First-principles data

formula & space group & system & theory & remark & result \\
\hline
planar-constrained hexagonal h-Al0.67Sc0.33N with 4.17% of the cations replaced by Zn and 4.17% by Ti & - & fully relaxed Al28Sc16Ti2Zn2N48 supercell, one special quasi-random structure & DFT-PBEsol & not checked against measurements & cell length a 3.445 Å; c 4.289 Å \\
a-InGaZnO4 with a surface OH coverage of 6.9 per nm² & - & reaction O-H* + HfCl4 → O-HfCl3* + HCl at a full inhibitor layer of butanethiol (bound by BuSH + OH* → C4H9S* + H2O; 5.2 per nm²), 1.16 nm² periodic slab model & HSE06-D3(BJ)//r²SCAN+rVV10 & not checked against measurements; a higher saddle may lie on the way; from a constrained structure, not a true saddle; one patch of a glass that a learned potential made; the slab has a lower form; the true top may be higher & ETS − E(separated reactants) 0.49 eV; activation energy from the adsorbed state 1.07 eV; transition-state energy difference between the inhibited and uninhibited surfaces (inhibited − uninhibited, each at its best site) 2.38 eV \\
the aqueous cleavage of the Si-Si bond of Si(OSiH3)3-SiH3 (a cluster model of silicon under its native oxide) by water & - & 3 further explicit waters, in pure water, an alternative to the lowest path found, associative path & ωB97M-V/SMD//B3LYP-D4 & this method missed its lab check & maximum Gibbs energy rise from the reactants or any minimum to a later transition state at 25 °C 116.3 kJ/mol \\
pair of neutral Y and La atoms in vacuum & - & different orbitals for different spins, lowest state found & scalar-relativistic MP2 & unlike r2SCAN's & net number of unpaired electrons at 0.9 Å 0.00; net number of unpaired electrons at 1 Å 0.00 \\
a free-standing (011) film of 10 cation layers cut from polar orthorhombic (Pca21) Hf0.5Zr0.5O2 & - & polar axis c, Hf and Zr in alternate planes, bare & r²SCAN+rVV10 & not checked against measurements; it may have no barrier to the lower form; only metastable & separation of cation layers 7 and 8 (layer 1 at the face with positive polarization charge) 1.714 Å; separation of cation layers 8 and 9 (layer 1 at the face with positive polarization charge) 1.959 Å; separation of cation layers 9 and 10 (layer 1 at the face with positive polarization charge) 1.506 Å \\
F substituting for O at the head-to-tail 90° (101) domain wall in tetragonal PbTiO3 & - & defect of charge +1 located at (0.5, 0.5, 0) in the paraelectric parent cell, one per 89 Å² of wall area & PBEsol on r²SCAN+rVV10 geometries & not checked against measurements; the periodic cell distorts the wall's potential step; uncorrected for its images' field, which can attract the wall; a lower bound & overall DW propagation barrier across the defect site (easier direction) 0.235 eV; overall activation energy for the domain wall to cross the defect, harder direction 0.265 eV \\
dissociative electron attachment to gas-phase PHF yielding H⁻ and PF & - & - & ωB97M-V//ωB97X-D3(BJ) & not checked against measurements & reaction threshold energy from thermochemistry at 0 K 2.35 eV \\
bare Cu(111) surface & - & tetrakis(dimethylamido)hafnium adsorbed on a full inhibitor layer of 2,2,6,6-tetramethyl-3,5-heptanedione (enol) (bound by Hthd → C11H19O2* + ½ H2; 1.3 per nm²), 1.48 nm² periodic slab model & optB88-vdW//r²SCAN+rVV10 & not checked against measurements; the inhibitors move aside, over an unknown barrier & adsorption energy for molecular (undissociated) adsorption, negative if favourable -1.29 eV \\
the reaction CoH(PF2)(PF3)* → CoH(PF2)* + PF3* on Al/Co-terminated CoAl(110) & - & - & r²SCAN+rVV10//rev-vdW-DF2 & this method puts whole depositions too far uphill; the energy of spin polarization is rev-vdW-DF2's; the slab's lower magnetic state isn't used & reaction energy E_rxn, non-interacting separate adsorbates -0.05 eV \\
SiOCH model surface of methylated a-SiO2 (2.8 Si-CH3/nm², 1.4 OH/nm²) & - & H2 adsorbed on a full inhibitor layer of (dimethylamino)trimethylsilane (bound by SiMe3(NMe2) + H* → SiC3H9* + C2H7N; 0.7 per nm²), 1.45 nm² periodic slab model & transition-state theory on optB88-vdW//r²SCAN+rVV10 & r2SCAN+rVV10 missed its lab check on layers' densities and losses; one patch of a glass that a learned potential made; the slab may have a lower form & log10 k_des (k_des in s⁻¹) for desorption of the intact molecule at 150 °C 11.7; log10 k_des (k_des in s⁻¹) for desorption of the intact molecule at 250 °C 11.7; log10 k_des (k_des in s⁻¹) for desorption of the intact molecule at 350 °C 11.6; log10 k_des (k_des in s⁻¹) for desorption of the intact molecule at 450 °C 11.5 \\
gas-phase insertion reaction of SiCl2 with SiCl(CH3)3 giving CH3Si(CH3)2SiCl3 & - & - & transition-state theory with Eckart tunneling on ωB97M-V//ωB97X-D3(BJ) & this method missed its lab check on rates; may be far slower at low pressure & log10 of the per-collision reaction probability at 100 °C in the high-pressure limit -13.6; log10 of the per-collision reaction probability at 200 °C in the high-pressure limit -12.0; log10 of the per-collision reaction probability at 300 °C in the high-pressure limit -10.9; log10 of the per-collision reaction probability at 400 °C in the high-pressure limit -10.1 \\
aqueous cleavage of the Si-O bond of SiF3-OSiH3 (a cluster model of SiO2) by water (helped by NH4⁺) & - & 3 added explicit waters, c(etchant) = 1 mol/L, along the associative path & ωB97M-V/SMD//B3LYP-D4 & this method missed its lab check & gas-phase electronic contribution to the activation free energy at 25 °C 56.4 kJ/mol; solvation part of ΔG_act (continuum model, T = 25 °C) -82.6 kJ/mol; ZPE contribution to ΔG‡ at 25 °C 7.1 kJ/mol; thermal enthalpy contribution to the Gibbs free energy of activation at 25 °C -6.0 kJ/mol; entropic contribution (−TΔS‡) to the Gibbs free energy of activation at 25 °C 67.0 kJ/mol \\
gaseous HfCl(OH)3⁺ & - & doublet, cation of: chlorotrihydroxohafnium & ωB97X-D3(BJ) & - & vibrational zero-point energy 1.079 eV; smallest harmonic wavenumber 83 cm^-1; largest harmonic wavenumber 3944 cm^-1 \\
H3O⁺-assisted cleavage of the Si–N bond of Si(NHSiH3)F2-NHSiH3 (a Si3N4 model cluster) by HF in water & - & reactants plus 3 explicit H2O, preformed etchant complex conc. 1 M, associative mechanism & ωB97M-V/SMD//B3LYP-D4 & this method missed its lab check & Gibbs energy change from the isolated reactants to the fifth transition state (H transfer) at 25 °C -64.9 kJ/mol; relative free energy ΔG of the adduct IM5 at 25 °C (separated reactants taken as zero) -69.9 kJ/mol; ΔG(TS6, Si–N cleavage) vs. separated reactants at 25 °C -21.9 kJ/mol; ΔG of the product complex vs. separated reactants (25 °C) -80.0 kJ/mol \\
electron-induced heterolytic cleavage CoOCl → CoCl⁺ + O⁻ in the gas phase & - & - & ωB97M-V//ωB97X-D3(BJ) & not checked against measurements; unsure, as CCSD(T) disagrees & reaction threshold energy from thermochemistry at 0 K 11.14 eV \\
the aqueous equilibrium [Ni(H2O)6]²⁺ + C4H4O6²⁻ ⇌ [Ni(C4H4O6)(H2O)5] + H2O & - & ligand, in any protonation state: L-tartrate & r²SCAN-D4/SMD//B3LYP-D4 with no outer waters & the same calculation in ωB97M-V/SMD missed its lab check; the method's mean absolute error on like measurements is 8.8 log units & log stability constant (log₁₀ K) at 25 °C 11.5 \\
extra Ti atom on the surface of free-standing puckered monolayer GeS & - & - & rev-vdW-DF2 & - & lowest-energy charge state for a mid-gap Fermi level 0.00 e \\
free-standing (110) slab of nonpolar orthorhombic (Pbcn) HfO2 with 3 cation layers & - & Miller indices referred to a 4.9 × 5.7 × 5.2 Å cell, clean surface & r²SCAN+rVV10 & this method missed its lab check & (d_1,2 − d_bulk)/d_bulk for cation planes numbered from the surface (mean over both sides of the slab) -0.8 % \\
Co(Me-amd)2 adsorbed on Co/Si-terminated CoSi(100) & - & Me-amd: N,N'-dimethylacetamidinate & rev-vdW-DF2 & - & longest intra-adsorbate C-C bond length 1.51 Å \\
w-AlN:(Be,O) with Be substituting 4.17% of cations and O substituting 4.17% of anions & - & zero stress, one Al46Be2N46O2 special quasirandom structure (SQS), single-domain & DFT (LDA) & not checked against measurements & second-order elastic constant C11 379 GPa; second-order elastic constant C12 135 GPa; second-order elastic constant C13 109 GPa; second-order elastic constant C33 365 GPa; second-order elastic constant C44 113 GPa \\
beta-Si3N4 & P63/m & interstitial Mn & r²SCAN with HSE06 band edges & a lower state may be missing; less sure for a partly filled d or f shell; the carriers may be the host's own; a charge may not be stable; the host's gap may be too narrow & (2−/3−) thermodynamic transition level above the valence band edge 5.44 eV; (2−/3−) thermodynamic transition level below the conduction band edge 0.33 eV \\
gaseous F3NO⁺ & - & doublet, in loosely held pieces, cation of: trifluoramine oxide & ωB97X-D3(BJ) & - & nitrogen–oxygen distance 1.126 Å; minimum internuclear distance r_min(N–F) 1.297 Å \\
sinoite (disilicon dinitride oxide) & - & point defect Ge_Si, charge 0, atom: N with 2 Si at 1.72 Å and 1 Ge at 1.81 Å, 1.8 Å from the defect & PBEsol ΔSCF on r²SCAN geometries & such values missed their lab check & change in nitrogen 1s binding energy from its perfect-crystal value 0.07 eV \\
amorphous Ga-Zn-O with Ga:Zn = 1:1 & - & O atom (bonded to 2 Ga and 1 Zn; 3.51 Å from the defect) at interstitial H (charge -1; as H on metal; nearest metals Ga at 1.6 Å, Ga at 2.2 Å, Ga at 3.0 Å, Zn at 3.1 Å and Zn at 3.3 Å) & HSE06 on r²SCAN geometries & such values missed their lab check; a learned potential made the glass; usually not the lowest form at this charge & nuclear quadrupole coupling constant C_Q of ¹⁷O 5.05 MHz \\
the aqueous oxidation of the Si-Si bond of SiH(GeH3)2-SiH3 (a cluster model of SiGe) by peracetic acid & - & 3 further explicit waters, etchant at 1 mol/L, one-step oxidation & PBE0-D3(BJ)/SMD//B3LYP-D4 & this method missed its lab check & G_rel of the reactant complex (RC) at 25 °C, with the infinitely separated reactants set to zero 21.8 kJ/mol; Gibbs energy of the transition state relative to the separated reactants (2 Si-O bonds form, Si-Si breaks, O-O breaks and 2 H transfers, 25 °C) 101.2 kJ/mol; ΔG of the product complex vs. separated reactants (25 °C) -435.2 kJ/mol \\
lacunar spinel GaTa4Se8 & - & r2SCAN-optimized geometry & r²SCAN + spin-orbit coupling + Boltzmann transport with a constant relaxation time & the same calculation in r2SCAN missed its lab check on Hall coefficients for a constant mean free path & ordinary Hall effect (OHE) coefficient at 295 K (weak field, negative for electrons) -34.1 ×10⁻¹⁰ m³/C \\
amorphous 3:1:1 indium-gallium-zinc oxide & - & O atom (neighbours Ga at 1.91 Å (which has 5 O), Zn at 1.98 Å (4 O), Zn at 2.06 Å (5 O), In at 2.08 Å (6 O); 3.38 Å from the defect) at an O vacancy (charge 0; the missing O was bonded to 2 In and 1 Zn; nearest metals In at 1.7 Å, Zn at 1.8 Å, In at 1.9 Å, In at 3.3 Å and Zn at 3.3 Å) & HSE06 on r²SCAN geometries & such values missed their lab check; a learned potential made the glass; it may ionize in a larger cell; includes a lasting rearrangement of the glass & nuclear quadrupole coupling constant C_Q of ¹⁷O 1.17 MHz; quadrupolar asymmetry parameter ηQ 0.24 \\
Zr interstitial within a freestanding 1T-ZrS2 monolayer & - & - & r²SCAN+rVV10 & depends on the cell's size; a carrier spreads over the cell; the same atoms are lower as another defect; not checked against measurements & formation energy of the neutral defect relative to hcp Zr 0.90 eV; E^f(q = 0) at the Zr-rich limit 0.90 eV; E^f(q = 0) at the S-rich limit 6.09 eV \\
alpha-alumina & #167 & Mg_Al–F_O complex, most stable geometry for each charge state & HSEsol & not checked against measurements & (1+/0) thermodynamic transition level above the valence band edge 0.26 eV; pressure derivative of the (+1/0) level position above the valence-band maximum -7 meV/GPa; pressure coefficient of the energy separation from the (+1/0) level up to the CBM 56 meV/GPa \\
a Si dangling bond (backed by three C) near the interface of Al2O3 on 4H-SiC(0001) & - & 0.8 Å into the 4H-SiC from interface 1, the Si face, (0001), of 4H-SiC against Al2O3, total charge +1, reaction: Si-H → bare Si + H in a nearby bond & DFT-HSE06 & one path at one site in one model; the end is hardly a minimum; this method missed its lab check & barrier height for the reverse reaction 0.01 eV \\
Zn at the symmetric (10-13)[1-210] tilt GB in Ru (hcp) & - & Ru-site substitution, solute areal density 1.5 nm⁻² & r²SCAN + Landauer transport & this method missed its lab check on pure metals' clean boundaries; may not be converged & ΔγGB (specific resistance change from the clean GB) 0.079 fΩ m²; area-normalized resistance 0.397 fΩ m²; average electron reflection coefficient 41.2 %; conductance per area from the Landauer formula 1.037 ×10¹⁵ S/m² \\
clean NiAl(110) slab & - & surface Al atom (bonded to 6 Ni and 4 Al, and to O of the adsorbate; 0.1 Å above the adsorbate-free surface's top heavy atom; one of 2 alike) beside intact adsorbed CF3COOH, at a coverage of 1.08/nm² & r²SCAN on r²SCAN+rVV10 geometries & - & Bader effective charge of aluminum in the ground state 1.89 e; final-state partial charge on Al from Bader analysis, including the charge of the core hole 0.60 e; full span of initial-state Al 2p3/2 XPS shifts within the set of like atoms (highest − lowest) 0.27 eV \\